{"compound": "NaLiTaNbO6", "space_group": "R3, No. 146", "method": "DFT-r2SCAN", "shear modulus (Hill average) [GPa]": 41.32, "Young's modulus (Hill average) [GPa]": 107.2, "elastic constant C11 [GPa]": 222.8, "elastic constant C12 [GPa]": 116.4, "elastic constant C13 [GPa]": 24.19, "elastic constant C33 [GPa]": 108.5}
{"compound": "HfTiSi4", "space_group": "F222, No. 22", "method": "PET-OMat-S (machine-learned potential)", "shear modulus (Hill average) [GPa]": 91.15, "Young's modulus (Hill average) [GPa]": 222.9}
{"compound": "VTaC2", "space_group": "P-6, No. 174", "method": "PET-OMAD-S (machine-learned potential)", "shear modulus (Hill average) [GPa]": 114.6, "Young's modulus (Hill average) [GPa]": 300.0, "elastic constant C11 [GPa]": 386.4, "elastic constant C12 [GPa]": 210.3, "elastic constant C13 [GPa]": 149.0, "elastic constant C33 [GPa]": 577.5}
{"compound": "Cd9ZnHg2S12", "space_group": "Cm, No. 8", "method": "PET-OMat-S (machine-learned potential)", "shear modulus (Hill average) [GPa]": 17.95, "Young's modulus (Hill average) [GPa]": 48.44, "highest zone-centre vibration of the computed cell [cm⁻¹]": 285.0, "energy of mixing from Cd3ZnS4 and Cd3HgS4 in the Cm structure [meV/atom]": -2.333, "Poisson's ratio (Hill average)": 0.349, "longitudinal speed of sound in a polycrystal [km/s]": 3.933}
{"compound": "MoW2O9", "space_group": "P-3m1, No. 164", "method": "PET-OMAD-S (machine-learned potential)", "shear modulus (Hill average) [GPa]": 120.5, "Young's modulus (Hill average) [GPa]": 307.1, "highest zone-centre vibration of the computed cell [cm⁻¹]": 1010, "Poisson's ratio (Hill average)": 0.274, "longitudinal speed of sound in a polycrystal [km/s]": 7.955, "transverse speed of sound in a polycrystal [km/s]": 4.436}
{"compound": "BiSb3Se2Te4", "space_group": "Cm", "method": "PET-OMat-S (machine-learned potential)", "shear modulus (Hill average) [GPa]": 8.70, "Young's modulus (Hill average) [GPa]": 21.19}
{"compound": "In2GaPAs2", "space_group": "P3m1, No. 156", "method": "DFT-PBE", "shear modulus (Hill average) [GPa]": 28.92, "Young's modulus (Hill average) [GPa]": 73.63, "elastic constant C11 [GPa]": 94.39, "elastic constant C12 [GPa]": 34.85, "elastic constant C13 [GPa]": 29.31, "elastic constant C33 [GPa]": 111.3}
{"compound": "Ga5Al2As3Sb4", "space_group": "R3m, No. 160", "method": "PET-OMat-S (machine-learned potential)", "shear modulus (Hill average) [GPa]": 30.12, "Young's modulus (Hill average) [GPa]": 75.09, "elastic constant C11 [GPa]": 92.43, "elastic constant C12 [GPa]": 29.03, "elastic constant C13 [GPa]": 24.05, "elastic constant C33 [GPa]": 105.4}
{"compound": "BiSbSTe2", "space_group": "R3m", "method": "MACE-MPA-0+D3(BJ) (machine-learned potential)", "shear modulus (Hill average) [GPa]": 18.36, "Young's modulus (Hill average) [GPa]": 46.56, "elastic constant C11 [GPa]": 70.13, "elastic constant C12 [GPa]": 20.41, "elastic constant C13 [GPa]": 24.28, "elastic constant C33 [GPa]": 36.51}
{"compound": "CsPbCl2F", "space_group": "Cmmm, No. 65", "method": "PET-MAD-S 1.6 (machine-learned potential)", "shear modulus (Hill average) [GPa]": 11.65, "Young's modulus (Hill average) [GPa]": 29.92, "highest zone-centre vibration of the computed cell [cm⁻¹]": 386.7, "Poisson's ratio (Hill average)": 0.284, "longitudinal speed of sound in a polycrystal [km/s]": 2.904, "transverse speed of sound in a polycrystal [km/s]": 1.595}
{"compound": "Zn3STe2", "space_group": "P3m1", "method": "MACE-MPA-0 (machine-learned potential)", "shear modulus (Hill average) [GPa]": 18.40, "Young's modulus (Hill average) [GPa]": 48.60, "elastic constant C11 [GPa]": 69.61, "elastic constant C12 [GPa]": 37.56, "elastic constant C13 [GPa]": 24.55, "elastic constant C33 [GPa]": 93.95}
{"compound": "GeC3", "space_group": "P-4m2, No. 115", "method": "PET-OMat-S (machine-learned potential)", "shear modulus (Hill average) [GPa]": 207.8, "Young's modulus (Hill average) [GPa]": 487.1, "elastic constant C11 [GPa]": 534.6, "elastic constant C12 [GPa]": 38.41, "elastic constant C13 [GPa]": 123.3, "elastic constant C33 [GPa]": 609.2}
{"compound": "ScInGa2O6", "space_group": "R3", "method": "MACE-MPA-0+D3(BJ) (machine-learned potential)", "shear modulus (Hill average) [GPa]": 73.95, "Young's modulus (Hill average) [GPa]": 193.6, "highest zone-centre vibration of the computed cell [cm⁻¹]": 631.2, "energy of mixing from ScGaO3 and InGaO3 in the R3c structure [meV/atom]": 9.645, "Poisson's ratio (Hill average)": 0.309, "longitudinal speed of sound in a polycrystal [km/s]": 6.691}
{"compound": "GaAlAsBi", "space_group": "R3m, No. 160", "method": "PET-OMAD-S (machine-learned potential)", "shear modulus (Hill average) [GPa]": 23.21, "Young's modulus (Hill average) [GPa]": 60.12, "elastic constant C11 [GPa]": 79.76, "elastic constant C12 [GPa]": 30.16, "elastic constant C13 [GPa]": 32.47, "elastic constant C33 [GPa]": 91.38}
{"compound": "Bi2Sb2SeTe5", "space_group": "C2/m, No. 12", "method": "PET-MAD-S 1.6+D3(BJ) (machine-learned potential)", "shear modulus (Hill average) [GPa]": 16.73, "Young's modulus (Hill average) [GPa]": 42.37}
{"compound": "InGa4AlN6", "space_group": "P3m1, No. 156", "method": "PET-OMat-S (machine-learned potential)", "shear modulus (Hill average) [GPa]": 99.17, "Young's modulus (Hill average) [GPa]": 246.9, "elastic constant C11 [GPa]": 302.0, "elastic constant C12 [GPa]": 99.30, "elastic constant C13 [GPa]": 76.48, "elastic constant C33 [GPa]": 344.3}